Simulation summary

HISS run on H_i in the interfacial region of SiO2 on Si(001), depth of 2.7 Å in amorphous SiO2 from interface 1, 1 O neighbor(s) in charge state +1, 1 Si neighbor(s) in charge state -1 (remark: one site in one model; a metastable level in HSE06; the same calculation in HSE06 missed its lab check) finished: 0/-1 CTL with respect to the VBM of Si = 0.89 eV